{"formula": "Ga₄AlP₅", "case": "thin (100)-oriented layer, ~9 Å slab cut parallel to the {310} planes of the cubic parent structure", "xc": "RPBE+D3+SOC", "electron affinity [eV]": 3.32}
{"formula": "GeSb2Se4", "case": "neutral Se-on-Ge antisite in a sheet, 28-atom cell", "xc": "rev-vdW-DF2", "remark": "doubtful", "electron affinity [eV]": 4.81}
{"formula": "PtNiTe₂(10-10) slab", "sg": "#164", "case": "film thickness 3.6 Å", "xc": "GGA-PBE", "surface energy [J/m²]": 0.32}
{"formula": "O'3-sodium nickel oxide(1 0 0) slab", "sg": "#12", "case": "film thickness 5.0 Å", "xc": "r²SCAN", "ionization energy [eV]": 6.41}
{"formula": "lithium magnesium nitride", "sg": "#62", "case": "neutral Mg-site vacancy, 24-atom supercell, referenced to the pure elements", "xc": "MACE-MPA-0 (machine-learned potential)", "formation energy [eV]": 3.05}
{"formula": "Na₂MnCl₄(0 1 0) slab", "sg": "#55", "case": "film thickness 5.9 Å", "xc": "GGA-PBEsol", "largest spin moment on one atom [μB]": 4.281}
{"formula": "gallium(II) sulfide", "case": "neutral S-on-Ga antisite defect in a sheet, Ga-rich case, periodic cell with 36 atoms", "xc": "GGA-PBE", "formation energy [eV]": 4.40}
{"formula": "rock salt magnesium sulfide(0 0 1) slab", "sg": "#225", "case": "film thickness 5.2 Å", "xc": "RPBE+D3", "calculated band gap [eV]": 3.39}
{"formula": "HfSiO4", "sg": "I41/amd", "case": "(110) surface, 4.7 Å film", "xc": "LDA", "surface energy [J/m²]": 1.79}
{"formula": "PdZnAl(1 1 0) slab", "sg": "#216", "case": "film thickness 6.2 Å", "xc": "GGA-PBEsol", "work function [eV]": 4.29}
{"formula": "orthorhombic magnesium silicon nitride(0 1 0) slab", "sg": "#33", "case": "film thickness 6.5 Å", "xc": "PET-OMat-S (machine-learned potential)", "surface energy [J/m²]": 1.93}
{"formula": "HfZrNbN3", "sg": "P3m1", "case": "(11-20) surface, 9.6 Å film", "xc": "r²SCAN", "work function [eV]": 3.14}
{"formula": "In₂SeS", "sg": "#156", "case": "two-dimensional crystal, N = 4 layers", "xc": "PBEsol+D3(BJ)", "remark": "doubtful", "ionization energy [eV]": 5.90}
{"formula": "zinc blende gallium phosphide", "sg": "#216", "xc": "r²SCAN", "calculated smallest direct gap [eV]": 2.501, "experiment": "smallest direct gap = 2.9 eV"}
{"formula": "romarchite (tin monoxide)", "case": "two-dimensional crystal, 1 ML", "xc": "PBE+D3(BJ)", "ionization energy [eV]": 5.40, "experiment": "SnO (P4/nmm): ionisation energy = 4.65 eV (film, p-type, measured in air, photoelectron spectroscopy in air)"}
{"formula": "TiCoBi(1 1 0) slab", "sg": "#216", "case": "film thickness 6.3 Å", "xc": "LDA", "electron affinity [eV]": 4.39}